{"formula": "a-In–Ga–Zn–O with cation ratio In:Ga:Zn = 5:1:6", "case": "Zn atom (bonded to 4 O at 1.90 to 2.01 Å) (the lower in coupling of 2 such), non-defective cell, melt-quench realization 4", "xc": "LAK on r2SCAN geometries", "remark": "such values missed their lab check; a learned potential made the glass; the sign means little, as η is near 1", "⁶⁷Zn quadrupole coupling constant (C_Q) [MHz]": 21.3}
{"formula": "a-In–Ga–Zn–O with cation ratio In:Ga:Zn = 3:1:1", "case": "Zn atom (with a share of the trapped electrons; neighbours O at 1.97, 1.98 and 2.12 Å; nearest metal Ga at 2.33 Å; 3.91 Å from the defect) at interstitial H (charge -1; as a hydroxyl; nearest metals In at 2.6 Å, In at 2.6 Å, In at 3.2 Å, Ga at 3.3 Å and Zn at 3.7 Å)", "xc": "r2SCAN meta-GGA", "remark": "such values missed their lab check; a learned potential made the glass; metals trap two of the electrons, and in HSE06 such forms are almost never as stable as charge +1; the sign means little, as η is near 1", "⁶⁷Zn quadrupole coupling constant (C_Q) [MHz]": 22.4, "electric-field-gradient (EFG) asymmetry η": 0.85}
{"formula": "amorphous ternary oxide containing indium and zinc in a mole ratio of 1 to 3", "case": "Zn atom (bonded to 4 O; 3.38 Å from the defect) at an O vacancy (charge 0; the missing O was bonded to 2 In and 1 Zn; nearest metals Zn at 1.6 Å, In at 1.9 Å, In at 2.3 Å, Zn at 2.7 Å and Zn at 3.1 Å)", "xc": "LAK on r2SCAN geometries", "remark": "such values missed their lab check; a learned potential made the glass; it may ionize in a larger cell", "⁶⁷Zn quadrupole coupling constant (C_Q) [MHz]": 46.8}
{"formula": "a-In–Ga–Zn–O with cation ratio In:Ga:Zn = 3:1:2", "case": "Zn atom (bonded to 4 O at 1.93 to 1.98 Å), non-defective cell, melt-quench realization 6", "xc": "LAK on r2SCAN geometries", "remark": "such values missed their lab check; a learned potential made the glass; the sign means little, as η is near 1", "⁶⁷Zn quadrupole coupling constant (C_Q) [MHz]": -20.5}
{"formula": "InGaZnO4 (amorphous)", "case": "Zn atom (bonded to 5 O at 1.95 to 2.37 Å), non-defective cell, melt-quench realization 7", "xc": "HSE06 on r2SCAN geometries", "remark": "such values missed their lab check; a learned potential made the glass; the sign means little, as η is near 1", "⁶⁷Zn quadrupole coupling constant (C_Q) [MHz]": 13.9}
{"formula": "a-In–Ga–Zn–O with cation ratio In:Ga:Zn = 2:1:2", "case": "Zn atom (bonded to 4 O at 1.90 to 2.08 Å) (the higher in coupling of 2 such), non-defective cell, melt-quench realization 4", "xc": "HSE06 on r2SCAN geometries", "remark": "such values missed their lab check; a learned potential made the glass", "⁶⁷Zn quadrupole coupling constant (C_Q) [MHz]": 18.8}
{"formula": "amorphous ternary oxide containing indium and zinc in a mole ratio of 1 to 1", "case": "Zn atom (bonded to 4 O; 3.90 Å from the defect) at interstitial H (charge -1; as a hydroxyl; nearest metals Zn at 2.7 Å, In at 2.7 Å, In at 2.8 Å, Zn at 2.8 Å and In at 3.0 Å)", "xc": "LAK on r2SCAN geometries", "remark": "such values missed their lab check; a learned potential made the glass; it may ionize in a larger cell; metals trap two of the electrons, and in HSE06 such forms are almost never as stable as charge +1; includes a lasting rearrangement of the glass", "⁶⁷Zn quadrupole coupling constant (C_Q) [MHz]": 24.4}
{"formula": "a-In–Ga–Zn–O with cation ratio In:Ga:Zn = 1:3:6", "case": "Zn atom (bonded to 4 O; 2.97 Å from the defect) at an O vacancy holding two H (charge +2; as one H on metal and a hydroxyl; the missing O was bonded to 1 In, 1 Ga and 2 Zn; nearest metals Ga at 1.9 Å, Zn at 2.0 Å, Zn at 2.2 Å, In at 3.1 Å and Ga at 3.5 Å)", "xc": "HSE06 on r2SCAN geometries", "remark": "such values missed their lab check; a learned potential made the glass; the sign means little, as η is near 1", "⁶⁷Zn quadrupole coupling constant (C_Q) [MHz]": 27.9}
{"formula": "amorphous ternary oxide containing gallium and zinc in a mole ratio of 1 to 5", "case": "Zn atom (bonded to 4 O at 1.88 to 2.09 Å), non-defective cell, melt-quench realization 1", "xc": "r2SCAN with semicore states", "remark": "such values missed their lab check; a learned potential made the glass", "⁶⁷Zn quadrupole coupling constant (C_Q) [MHz]": -25.2}
{"formula": "a-In–Ga–Zn–O with cation ratio In:Ga:Zn = 1:1:4", "case": "Zn atom (bonded to 4 O; 1.74 Å from the defect) at an O vacancy (charge +2; the missing O was bonded to 1 In, 1 Ga and 2 Zn; nearest metals Zn at 1.7 Å, Zn at 2.1 Å, Ga at 2.3 Å, In at 2.7 Å and Zn at 3.1 Å)", "xc": "r2SCAN meta-GGA", "remark": "such values missed their lab check; a learned potential made the glass", "⁶⁷Zn quadrupole coupling constant (C_Q) [MHz]": 17.5, "electric-field-gradient (EFG) asymmetry η": 0.89}
{"formula": "amorphous In-Ga-Zn oxide (In:Ga:Zn = 1:3:2)", "case": "Zn atom (bonded to 4 O; 2.24 Å from the defect) at interstitial H (charge +1; as a hydroxyl; nearest metals Zn at 2.2 Å, Zn at 2.4 Å, Ga at 2.4 Å, Zn at 2.5 Å and Zn at 2.5 Å)", "xc": "LAK on r2SCAN geometries", "remark": "such values missed their lab check; a learned potential made the glass", "⁶⁷Zn quadrupole coupling constant (C_Q) [MHz]": 36.7}
{"formula": "a-In–Ga–Zn–O with cation ratio In:Ga:Zn = 2:1:1", "case": "Zn atom (bonded to 3 O; to 4 O without the defect; 2.58 Å from the defect) at an O vacancy holding two H (charge +2; as one H on metal and a hydroxyl; the missing O was bonded to 2 In and 2 Zn; nearest metals Zn at 1.9 Å, In at 2.2 Å, In at 2.2 Å, Zn at 2.6 Å and Zn at 3.5 Å)", "xc": "r2SCAN meta-GGA", "remark": "such values missed their lab check; a learned potential made the glass", "⁶⁷Zn quadrupole coupling constant (C_Q) [MHz]": 57.8, "electric-field-gradient (EFG) asymmetry η": 0.06}
{"formula": "amorphous In-Zn oxide (In:Zn = 1:5)", "case": "Zn atom (bonded to 4 O; 3.29 Å from the defect) at interstitial H (charge -1; as a hydroxyl; nearest metals Zn at 2.4 Å, Zn at 2.5 Å, Zn at 2.5 Å, Zn at 2.6 Å and Zn at 2.7 Å)", "xc": "HSE06 on r2SCAN geometries", "remark": "such values missed their lab check; a learned potential made the glass; metals trap two of the electrons, and in HSE06 such forms are almost never as stable as charge +1; includes a lasting rearrangement of the glass", "⁶⁷Zn quadrupole coupling constant (C_Q) [MHz]": 13.5}
{"formula": "amorphous In-Ga-Zn oxide (In:Ga:Zn = 1:4:1)", "case": "Zn atom (bonded to 5 O; 3.84 Å from the defect) at an O vacancy holding one H (charge -1; as H on metal; the missing O was bonded to 1 In and 2 Ga; nearest metals Ga at 1.5 Å, In at 1.6 Å, Ga at 2.3 Å, Ga at 3.3 Å and Zn at 3.6 Å)", "xc": "HSE06 on r2SCAN geometries", "remark": "such values missed their lab check; a learned potential made the glass; metals trap two of the electrons, and in HSE06 such forms are almost never as stable as charge +1", "⁶⁷Zn quadrupole coupling constant (C_Q) [MHz]": -17.0}
{"formula": "a-In–Ga–Zn–O with cation ratio In:Ga:Zn = 2:1:3", "case": "Zn atom (bonded to 4 O at 1.92 to 2.07 Å) (the highest in coupling of 3 such), non-defective cell, melt-quench realization 2", "xc": "r2SCAN meta-GGA", "remark": "such values missed their lab check; a learned potential made the glass", "⁶⁷Zn quadrupole coupling constant (C_Q) [MHz]": 23.8, "electric-field-gradient (EFG) asymmetry η": 0.36}